{"compound": "ZnO(0001) (wurtzite, hydroxylated, 5.6 bridging OH/nm²)", "system": "C atom (in C6H15InN; bonded to 2 H and 2 C) of the adsorbed product of the step O-H* + InMe2(dmp) → O-InMe(dmp)* + CH4 (dmp = 3-dimethylaminopropyl), at a coverage of 0.92/nm²", "method": "PBEsol ΔSCF on r2SCAN+rVV10 geometries", "remark": "not checked against measurements; the slab has an unscreened polarization field; the product may have lower forms", "core-level C 1s binding-energy shift (relative to C bonded to 2 H and 2 C in gaseous InMe2(dmp)) [eV]": -2.10}
{"compound": "3-atom magnesium cluster adsorbed on the hydrogen-passivated 4H-SiC(0001) surface (one H per outermost Si)", "system": "best structure from the search, no reaction with the substrate", "method": "rev-vdW-DF2", "remark": "the same calculation in r2SCAN+rVV10 missed its lab check", "energy released per atom when isolated adatoms aggregate into the cluster (positive if exothermic) [eV]": 0.13, "detachment energy of one atom to an isolated adatom [eV]": 0.31, "E/atom above the bulk metal [eV]": 1.12, "cohesive energy per atom of the adsorbed cluster, including its bonding to the surface, vs. free atoms (positive = bound) [eV]": 0.26}
{"compound": "amorphous SiO₂ with 4.1 F/nm²", "system": "etch step (*O)2SiF2 + Cl(g) → (*O)SiClF2 + *O• (Cl• breaking the Si-O back bond, from the Si side), initial bond lengths at one Si site: Si–F 1.56 and 1.58 Å, Si–O 1.60 and 1.61 Å, cell area 1.45 nm²", "method": "transition-state theory on HSE06-D3(BJ)//r2SCAN+rVV10", "remark": "this method missed its lab check on barriers; a lower path may exist; one patch of a glass that a learned potential made; one site of one small amorphous model; semilocal DFT tends to lower or remove radicals' barriers; the surface is metastable, as it has a lower form; without the halogen atom's spin-orbit coupling", "log10 of the gas-surface reaction rate per open site in s⁻¹ at 1 Torr and 25 °C, gas phase as the initial state": -22.9, "log10 of the gas-surface reaction rate per open site in s⁻¹ at 1 Torr and 250 °C, gas phase as the initial state": -11.2, "log10 of the gas-surface reaction rate per open site in s⁻¹ at 1 Torr and 600 °C, gas phase as the initial state": -4.9}
{"compound": "hexagonal La₂O₃(0001), initially bare, with 1.7 O per nm² each replaced by 2 Cl", "system": "removal of one surface atom as LaCl3(g), 1.20 nm² supercell", "method": "RPBE//r2SCAN+rVV10", "remark": "not checked against measurements; an upper bound", "energy cost of removal at the easiest site found, with any ligands abstracted from the surface [eV]": 4.24}
{"compound": "single Ag impurity atom in glassy SiOₓ with x = 1.5", "system": "Fermi level at the middle of the band gap", "method": "r2SCAN meta-GGA", "remark": "not checked against measurements; the glass is a bond-switching model; charge or spin leaves the guest in some cells", "most stable charge state [e]": 0.00}
{"compound": "ZrSi2", "space_group": "Cmcm", "system": "free-standing 2.48 nm thick (010) film, 16 atomic layers, both faces Si-terminated and cut 2.14 Å above the next Zr layer, 300 K, current along [001], by projection on atomic spheres", "method": "r2SCAN meta-GGA", "G_layer/G_total (ballistic, layer 7 from the top, Zr) [%]": 6.7, "G_layer/G_total (ballistic, layer 8 from the top, Si) [%]": 1.4}
{"compound": "*HCOOH → *COOH + *H on CH₂CHCH₂*-precovered Mo(321), 2.7 CH₂CHCH₂* nm⁻²", "system": "supercell area of 1.11 nm²", "method": "r2SCAN+rVV10//rev-vdW-DF2", "remark": "the same calculation in rev-vdW-DF2 missed its lab check on clean surfaces' barriers; the barrier may be too high, as the path starts above the reactants' lowest state", "activation energy from the adsorbed reactant [eV]": 0.64, "reverse reaction barrier with respect to separately adsorbed products [eV]": 1.21, "transition-state energy relative to that on the clean surface, both referenced to the gas phase [eV]": 0.52}
{"compound": "reaction Hf(N(CH3)2)Cp(NH)* → Hf(N(CH3)2)CpN* + H* on Hf/N-terminated HfN(100)", "method": "RPBE//rev-vdW-DF2", "remark": "this method puts whole depositions too far uphill", "ΔE_rxn (species adsorbed separately) [eV]": 0.30}